Simulation summary

Al/Ni-terminated NiAl(110) with adsorbed Al(CH2CHCH2)I by RPBE//rev-vdW-DF2 (remark: the same calculation in rev-vdW-DF2 missed its lab check) -> E_f (vs. Al(s), CH4(g), HI(g), H2(g)) 1.99 eV
clean alpha-Al2O3 (0001), ordered monolayer of the thiol C2H6S (R-SH → RS* + H*, R = ethyl, H* on a surface anion) by rev-vdW-DF2 (remark: this kind of calculation missed its lab check) -> most favourable monolayer density in terms of energy per molecule (of 2.56, 3.41 and 5.11) 2.56 molecules/nm²
Mo(CH2CHCH2)Cp adsorbed on Mo(111) by rev-vdW-DF2 -> shortest bond between an Mo atom of the adsorbate and an Mo atom of the surface 2.48 Å, shortest adsorbate-to-substrate C–Mo bond distance 2.31 Å, shortest adsorbate-to-substrate H–Mo bond distance 2.16 Å, longest Mo-C bond length in the adsorbate 2.55 Å, longest C-C bond length in the adsorbate 1.45 Å, d(C–H) in the adsorbate 1.14 Å
bare Ru(0001), bis(ethylcyclopentadienyl)ruthenium adsorbed on a full inhibitor layer of ethanethiol (bound by EtSH → C2H5S* + ½ H2; 6.3 per nm²), less one molecule per cell,, 1.57 nm² cell, gas at 10 Pa by transition-state theory on optB88-vdW//r2SCAN+rVV10 (remark: not checked against measurements; with estimated vibrations) -> log10(equilibrium coverage) of the molecularly adsorbed species at 250 °C, as a fraction of sites and with reactions neglected -7.7
hydroxylated (0001) surface of wurtzite ZnO with 5.6 bridging OH groups per nm², O atom (in C2H3O2; bonded to C, and to Zn of the surface; one of 2 alike) of reacted acetic acid (split into C2H3O2 (on Zn) and H (on O)), 0.92 nm⁻² coverage by r2SCAN ΔSCF on r2SCAN+rVV10 geometries (remark: the slab has an unscreened polarization field; other products may be lower) -> relaxation contribution to the O 1s chemical shift with respect to the substrate peak 1.25 eV
CoSi2 (Fm-3m, no. 225), free-standing 3.99 nm thick (111) film, 39-atomic-layer slab, Si-terminated on both sides, unrelaxed spacing of 0.77 Å to the subsurface Co layer by RPBE on rescaled r2SCAN geometries (remark: this method missed its lab check on elements' work functions) -> work function 4.99 eV
clean Si(001)-2×1 with a single Ga atom at the nearest non-bonded equivalent surface site, reaction Si2H6(g) → Si2H5* + H* (dissociative adsorption) at the two atoms of one dimer (bare Si and bare Si), 2.36 nm² supercell by r2SCAN+rVV10 (remark: this method missed its lab check on barriers) -> Ea from the adsorbed state 0.17 eV, transition state energy with respect to the isolated reactants -0.41 eV, reverse activation energy 2.17 eV, energetic span δE, max(Ej − Ei) with state j after state i 0.17 eV
the reaction Ir(CH3C(O)CC(CH3)O)(C2H4)2* → Ir(C2H4)2* + CH3C(O)CC(CH3)O* on Ir(211) by rev-vdW-DF2 (remark: this method puts whole depositions too far uphill) -> ΔE of reaction with adsorbates at infinite separation -0.95 eV
GaN, Sb_Ga center, spin state with total moment 1 μB for defect charge +1 and 0 μB for defect charge 0 by r2SCAN (remark: from an extrapolated curve; such values missed their lab check) -> reorganization energy in charge state 0, from the optimized geometry of charge state +1 0.49 eV
Sn-substituted GaN (P63mc, Ga-site dopant fraction 2.08%, dopant density 9.2×10²⁰ cm⁻³), periodically repeated neutral dopants, lattice constants fixed at the undoped r2SCAN values, no SOC by r2SCAN (remark: not checked against measurements) -> number of conduction electrons per impurity atom 1
the aqueous cleavage of the Si-O bond of Si(OH)F2-OSiH3 (a cluster model of SiO2) by water (helped by acetic acid), 3 further explicit waters, etchant at 1 mol/L, associative path by ωB97M-V/SMD//B3LYP-D4 (remark: this method missed its lab check; the change with temperature is unreliable) -> Gibbs free energy of activation ΔG‡ at 80 °C for the greatest climb from the reactants or any previously reached minimum 50.8 kJ/mol, lg(k/s⁻¹) per bond from Eyring theory at 80 °C and c(etchant) = 1 mol/L 5.4
pristine surface of amorphous InGaZnO4, surface In atom (bonded to 4 O, and to Cl of the adsorbate; 1.2 Å below the adsorbate-free surface's top heavy atom) beside intact adsorbed TiCl4, 0.86 nm⁻² coverage by HSE06 ΔSCF on r2SCAN+rVV10 geometries (remark: its lab check passed, but had no case like this; one small patch, and a learned potential made the glass; its calibration, in a metal, may not carry over) -> In 3d5/2 core ionization energy (relative to the vacuum level of the surface with no adsorbate, calibrated using one experimental peak) 450.84 eV
clean W(110), reaction [C4H7O]* + HfCp2Me2 → Me* + [C4H7O]Hf(C5H5)2Me* (HfCp2Me2 = bis(cyclopentadienyl)dimethylhafnium) at a full inhibitor layer of butanal (bound by butanal → C4H7O* + ½ H2; 4.0 per nm²), less one molecule per cell,, 1.48 nm² surface unit cell, gas-phase pressure of 10 Pa by transition-state theory on r2SCAN+rVV10 (remark: not checked against measurements; with estimated vibrations) -> log10(A / s⁻¹) for the reaction from the adsorbed state at 250 °C 10.6, log10 of the first-order rate constant for reaction of the adsorbed species, in s⁻¹, at 250 °C 1.4
gas-phase bond fission of IrCl(NH2) yielding Ir(NH2) + Cl by CCSD(T)//ωB97X-D3(BJ) (remark: not checked against measurements; a ground state's spin is unsure; spin-contaminated) -> bond dissociation energy at 0 K 3.90 eV
HfO2 (Pca21), vacancy of Hf, net spin 1 μB at charge -1 and 0 μB at charge -2 by HISS (remark: this method missed its lab check) -> E(-/2-) - E_VBM 2.42 eV, E_CBM - E(-/2-) 4.55 eV
inward diffusion of O at the Al/Co-terminated CoAl(110) surface, the most weakly bound atom of an adsorbed layer of 10.3 O atoms/nm² (7 per cell), with the others left on the surface, from its most stable site on the surface to that up to 2.15 Å deep by rev-vdW-DF2 (remark: not checked against measurements; magnetic, but relaxed without spin) -> energy barrier for the entire pathway, neglecting zero-point vibrational energy 1.24 eV, ΔE_ZPE (transition state minus initial state) 0 eV, pre-exp. factor (300 °C) 5e+12 s⁻¹